DFT results

At the r2SCAN meta-GGA level, Li<sub>6</sub>BaPd (Cm) shows a total magnetic moment per atom of 0.00 Bohr magnetons per atom.